{"formula": "La4Ni3Zn", "sg": "Pmm2", "xc": "r²SCAN", "density [g/cm³]": 6.90, "energy above competing phases [meV/atom]": 21, "cohesive energy [eV/atom]": 4.16, "states at Fermi level [per eV per atom]": 0.90}
{"formula": "Rb2Te3Zr", "sg": "P21/c", "xc": "r²SCAN+rVV10", "density [g/cm³]": 4.70, "energy above competing phases [meV/atom]": -30, "cohesive energy [eV/atom]": 3.75}